wurtzite gallium mononitride (#186), (S_N + Hᵢ) complex, charge 0, atom: Ga with 1 H at 1.61 Å, 3 N at 1.95 to 1.96 Å and 1 S at 2.35 Å, 1.6 Å from the defect by HSE06 ΔSCF on r2SCAN geometries (remark: such values missed their lab check, which had only other elements) => Ga 2p binding energy shift with respect to the pristine bulk -0.39 eV
monoclinic indium gallium zinc oxide (InGaZnO₄) (#10), (Hᵢ + Oᵢ) complex, Ga and Zn ordered in rows, charge +1, on the O site with 1 Ga at 1.94 Å and 3 In at 2.21 to 2.23 Å, atom: Ga with 5 O at 1.86 to 2.11 Å, 2.4 Å from the defect by r2SCAN ΔSCF (remark: such values missed their lab check, which had only other elements) => Ga 2p binding energy shift with respect to the pristine bulk 0.61 eV, Ga 2p BE shift due to initial-state effects, relative to the perfect lattice 0.60 eV, final-state term of the Ga 2p CLS (referenced to the defect-free bulk) 0.01 eV
amorphous InGaZnO_x (In/Ga/Zn molar ratio 4/2/3), Ga atom (with a share of the trapped electrons; neighbours O at 1.86, 1.90 and 1.94 Å; nearest metal In at 2.76 Å; 3.07 Å from the defect) at interstitial H (charge -1; as a hydroxyl; nearest metals Zn at 2.7 Å, Ga at 2.7 Å, Zn at 2.7 Å, In at 2.8 Å and In at 3.0 Å) by LAK ΔSCF on r2SCAN geometries (remark: not checked against measurements; a learned potential made the glass; metals trap two of the electrons, and in HSE06 such forms are almost never as stable as charge +1; includes a lasting rearrangement of the glass; without the cell's charged background, about 0.2 eV higher per unit of positive charge) => core-electron binding energy shift ΔCEBE of Ga 2p from the Ga mean in the defect-free film -0.26 eV
amorphous InGaZnO_x (In/Ga/Zn molar ratio 3/1/1), Ga atom (with a share of the trapped electrons; neighbours O at 1.85, 1.86 and 1.90 Å; nearest metal Ga at 2.34 Å; 5.69 Å from the defect) at interstitial H (charge -1; as a hydroxyl; nearest metals Ga at 2.5 Å, In at 2.7 Å, In at 3.0 Å, In at 3.0 Å and In at 3.3 Å) by LAK ΔSCF on r2SCAN geometries (remark: not checked against measurements; a learned potential made the glass; it may ionize in a larger cell; metals trap two of the electrons, and in HSE06 such forms are almost never as stable as charge +1; includes a lasting rearrangement of the glass; without the cell's charged background, about 0.2 eV higher per unit of positive charge) => core-electron binding energy shift ΔCEBE of Ga 2p from the Ga mean in the defect-free film -0.80 eV
indium gallium oxide (amorphous, 1 In per 5 Ga), Ga atom (neighbours O at 1.94, 1.96, 1.99 and 1.99 Å; H at 1.60 Å; nearest metal Ga at 2.96 Å; 1.6 Å from the defect) at interstitial H (charge -1; as H on metal; nearest metals Ga at 1.6 Å, In at 2.5 Å, Ga at 3.0 Å, Ga at 3.2 Å and Ga at 3.5 Å) by LAK ΔSCF on r2SCAN geometries (remark: not checked against measurements; a learned potential made the glass; usually not the lowest form at this charge; without the cell's charged background, about 0.2 eV higher per unit of positive charge) => core-electron binding energy shift ΔCEBE of Ga 2p from the Ga mean in the defect-free film -0.56 eV
amorphous InGaZnO_x (In/Ga/Zn molar ratio 1/2/1), Ga atom (with a share of the trapped electrons; neighbours O at 1.89, 1.91 and 2.00 Å; nearest metal In at 2.76 Å; 1.65 Å from the defect) at an O vacancy (charge 0; the missing O was bonded to 1 In, 2 Ga and 1 Zn; nearest metals Ga at 1.6 Å, In at 1.7 Å, Ga at 2.5 Å, Zn at 2.6 Å and In at 3.8 Å) by LAK ΔSCF on r2SCAN geometries (remark: not checked against measurements; a learned potential made the glass) => core-electron binding energy shift ΔCEBE of Ga 2p from the Ga mean in the defect-free film -0.81 eV
amorphous In-Ga-Zn oxide (In:Ga:Zn = 1:3:2), Ga atom (with a share of the trapped electrons; neighbours O at 1.83, 1.86 and 1.92 Å; nearest metal Ga at 2.40 Å; 1.61 Å from the defect) at an O vacancy holding one H (charge -1; as H on metal; the missing O was bonded to 3 Ga; nearest metals Ga at 1.6 Å, Ga at 1.8 Å, Ga at 2.1 Å, Ga at 3.4 Å and Ga at 3.6 Å) by r2SCAN ΔSCF (remark: not checked against measurements; a learned potential made the glass; metals trap two of the electrons, and in HSE06 such forms are almost never as stable as charge +1; without the cell's charged background, about 0.2 eV higher per unit of positive charge) => core-electron binding energy shift ΔCEBE of Ga 2p from the Ga mean in the defect-free film -0.95 eV
a-HfO₂ on a-InGa₃Zn₂O₈, Ga atom (bonded to 3 O at 1.82 to 1.87 Å and 1 N at 1.97 Å; bonded to the added N; 6.7 Å into the amorphous InGa3Zn2O8 from the interface) at an O vacancy with added N (charge +1; 6.7 Å into the amorphous InGa3Zn2O8 from the interface) in a stack by PBEsol ΔSCF on HSE06 geometries (remark: atoms' shifts narrowly missed their lab check; one small model of the interface; includes a wider rearrangement of the stack) => core-level shift (CLS) of Ga 2p from its mean binding energy inside the pristine (defect-free) amorphous InGa₃Zn₂O₈ 0.12 eV, Ga 2p initial-state shift with respect to the average binding energy in the interior of the amorphous InGa₃Zn₂O₈ without the defect 0.34 eV, final-state shift ΔE_FS(Ga 2p) vs. the mean line inside a-InGa₃Zn₂O₈ without the defect -0.22 eV
a-Ga₂O₃, Ga atom (neighbours O at 1.89, 1.94, 1.95 and 2.05 Å; H at 1.62 Å; nearest metal Ga at 2.73 Å; 1.62 Å from the defect) at interstitial H (charge -1; as H on metal; nearest metals Ga at 1.6 Å, Ga at 2.0 Å, Ga at 2.7 Å, Ga at 2.8 Å and Ga at 3.2 Å) by LAK ΔSCF on r2SCAN geometries (remark: not checked against measurements; a learned potential made the glass; usually not the lowest form at this charge; without the cell's charged background, about 0.2 eV higher per unit of positive charge) => core-electron binding energy shift ΔCEBE of Ga 2p from the Ga mean in the defect-free film -0.16 eV
rutile tin(IV) oxide (#136), (Ga_Sn + Ta_Sn) complex, charge 0, atom: Ga with 6 O at 1.97 to 2.16 Å, part of the defect by PBEsol ΔSCF on r2SCAN geometries (remark: such values missed their lab check, which had only other elements) => Ga 2p core-level shift with respect to Ga_Sn in the -1 charge state 0.70 eV
indium gallium oxide (amorphous, 3 In per 1 Ga), Ga atom (neighbours O at 1.81, 1.83 and 1.92 Å; H at 1.60 Å; nearest metal Ga at 3.06 Å; 1.6 Å from the defect) at an O vacancy holding two H (charge +2; as one H on metal and a hydroxyl; the missing O was bonded to 2 In and 2 Ga; nearest metals Ga at 2.0 Å, In at 2.2 Å, Ga at 2.2 Å, In at 2.7 Å and Ga at 3.4 Å) by r2SCAN ΔSCF (remark: not checked against measurements; a learned potential made the glass; without the cell's charged background, about 0.2 eV higher per unit of positive charge) => core-electron binding energy shift ΔCEBE of Ga 2p from the Ga mean in the defect-free film 0.52 eV
amorphous In-Ga-Zn oxide (In:Ga:Zn = 2:2:1), Ga atom (neighbours O at 1.88, 1.89, 1.95, 2.01 and 2.08 Å; nearest metal Zn at 2.80 Å), defect-free, quenched sample 6 by HSE06 ΔSCF on r2SCAN geometries (remark: not checked against measurements; a learned potential made the glass) => core-electron binding energy shift ΔCEBE of Ga 2p from the Ga mean in the defect-free film -0.11 eV
amorphous InGaZnO_x (In/Ga/Zn molar ratio 2/1/2), Ga atom (neighbours O at 1.82, 1.91, 1.95, 1.95 and 2.25 Å; nearest metal Zn at 2.98 Å), undefected host, quenched structure no. 2 by r2SCAN ΔSCF (remark: not checked against measurements; a learned potential made the glass) => core-electron binding energy shift ΔCEBE of Ga 2p from the Ga mean in the defect-free film 0.09 eV
Si₃N₄/GaN stack with interfaces on the polar GaN faces, Ga atom (bonded to 1 H at 1.61 Å and 3 N at 1.95 to 1.97 Å; 0.6 Å into the GaN from the interface at the Ga face (0001) of GaN) in a stack by r2SCAN ΔSCF on HSE06 geometries (remark: atoms' shifts narrowly missed their lab check; one small model of the interface) => Ga 2p BE shift (reference: mean peak position inside the GaN) -0.05 eV
a-Al₂O₃ on a-InGa₃Zn₂O₈, Ga atom (bonded to 5 O at 1.94 to 2.06 Å; 0.7 Å into the amorphous Al2O3 from the interface) in a stack by r2SCAN ΔSCF on HSE06 geometries (remark: atoms' shifts narrowly missed their lab check; one small model of the interface; includes this model's interface dipole) => ΔBE(Ga 2p) vs. the amorphous InGa₃Zn₂O₈ interior mean 0.39 eV
pseudomorphic Al₀.₂₅Ga₀.₇₅N/GaN(0001), Ga atom (bonded to 4 N at 1.95 to 1.96 Å; 1.6 Å into the Al0.25Ga0.75N from the interface at the Ga face (0001) of GaN) in a stack by r2SCAN ΔSCF on HSE06 geometries (remark: atoms' shifts narrowly missed their lab check; one small model of the interface; the alloy is an ordered stand-in; includes this model's interface dipole) => Ga 2p BE shift (reference: mean peak position inside the GaN) 0.12 eV
SiO2 on the polar faces of GaN, Ga atom (bonded to 4 N at 1.94 to 1.97 Å; 4.9 Å from the defect's centre; 5.9 Å into the GaN from the interface at the Ga face (0001) of GaN) at interstitial H (charge -1; 5.2 Å into the GaN from the interface at the Ga face (0001) of GaN) in a stack by r2SCAN ΔSCF on HSE06 geometries (remark: atoms' shifts narrowly missed their lab check; one small model of the interface) => ΔBE (Ga 2p, same atom, with defect minus without) -0.30 eV
amorphous InGaZnO_x (In/Ga/Zn molar ratio 3/1/2), Ga atom (with a share of the trapped electrons; neighbours O at 1.82, 1.94 and 1.96 Å; nearest metal Zn at 2.42 Å; 1.76 Å from the defect) at an O vacancy (charge 0; the missing O was bonded to 1 In, 1 Ga and 2 Zn; nearest metals Ga at 1.8 Å, Zn at 1.9 Å, Zn at 2.4 Å, In at 2.5 Å and In at 3.4 Å) by r2SCAN ΔSCF (remark: not checked against measurements; a learned potential made the glass) => core-electron binding energy shift ΔCEBE of Ga 2p from the Ga mean in the defect-free film -0.56 eV
amorphous SiO₂ on the (010) surface of β-Ga₂O₃, Ga atom (bonded to 5 O at 1.89 to 2.04 Å; 2.2 Å into the β-Ga2O3 from the interface) in a stack by r2SCAN ΔSCF on HSE06 geometries (remark: atoms' shifts narrowly missed their lab check; one small model of the interface) => ΔBE of Ga 2p (reference: mean line inside β-Ga₂O₃) 0.46 eV
amorphous In-Ga-Zn oxide (In:Ga:Zn = 1:1:2), Ga atom (neighbours O at 1.85, 1.86, 1.87 and 1.90 Å; nearest metal Zn at 2.85 Å; 2.44 Å from the defect) at interstitial H (charge +1; as a hydroxyl; nearest metals Ga at 2.4 Å, Zn at 2.6 Å, Zn at 2.8 Å, Ga at 2.8 Å and In at 3.0 Å) by r2SCAN ΔSCF (remark: not checked against measurements; a learned potential made the glass; without the cell's charged background, about 0.2 eV higher per unit of positive charge) => core-electron binding energy shift ΔCEBE of Ga 2p from the Ga mean in the defect-free film 0.23 eV
amorphous InGaZnO_x (In/Ga/Zn molar ratio 2/1/1), Ga atom (neighbours O at 1.88, 1.92, 1.97 and 1.98 Å; H at 1.78 Å; nearest metal Zn at 3.04 Å; 1.78 Å from the defect) at interstitial H (charge -1; as H on metal; nearest metals Ga at 1.8 Å, In at 2.0 Å, Zn at 2.5 Å, In at 3.1 Å and Ga at 3.2 Å) by LAK ΔSCF on r2SCAN geometries (remark: not checked against measurements; a learned potential made the glass; usually not the lowest form at this charge; without the cell's charged background, about 0.2 eV higher per unit of positive charge) => core-electron binding energy shift ΔCEBE of Ga 2p from the Ga mean in the defect-free film 0.00 eV
amorphous InGaZnO_x (In/Ga/Zn molar ratio 1/4/1), nearest metal to an H on metal at an O vacancy holding one H (charge -1; with two electrons trapped on metals) by LAK ΔSCF on r2SCAN geometries (remark: not checked against measurements; a learned potential made the glass; without the cell's charged background, about 0.2 eV higher per unit of positive charge; some sites may ionize in a larger cell; some sites include a lasting rearrangement of the glass; most sites are probably less stable than at charge +1) => Ga 2p binding energy minus its mean value in the defect-free film (averaged over 6 Ga sites) -0.21 eV, Ga 2p CLS (min. of 6 Ga sites, site BE minus average Ga BE in the defect-free film) -0.49 eV, Ga 2p core-level shift (CLS) from the mean Ga 2p BE of the defect-free film, maximum across the 6 sites that are Ga 0.37 eV, mean core-level binding-energy shift ΔE_B of Ga 2p (3 sites bonded to 3 O and 1 H, zero at the Ga average of the defect-free film) -0.24 eV, mean core-level binding-energy shift ΔE_B of Ga 2p (3 sites bonded to 4 O and 1 H, zero at the Ga average of the defect-free film) -0.19 eV
alpha-quartz SiO2 (P3221), Ga on Si's site next to P on Si's site, charge 0, atom: Ga with 4 O at 1.78 to 1.90 Å, part of the defect by PBEsol ΔSCF on r2SCAN geometries (remark: such values missed their lab check, which had only other elements) => Ga 2p core-level shift with respect to Ga_Si in the -1 charge state 1.32 eV
indium gallium oxide (amorphous, 1 In per 1 Ga), Ga atom (with a share of the trapped electrons; neighbours O at 1.86, 1.88 and 1.89 Å; nearest metal Ga at 2.45 Å; 1.58 Å from the defect) at an O vacancy (charge 0; the missing O was bonded to 1 In and 2 Ga; nearest metals Ga at 1.4 Å, Ga at 1.6 Å, In at 2.6 Å, In at 3.8 Å and In at 3.9 Å) by LAK ΔSCF on r2SCAN geometries (remark: not checked against measurements; a learned potential made the glass) => core-electron binding energy shift ΔCEBE of Ga 2p from the Ga mean in the defect-free film -0.51 eV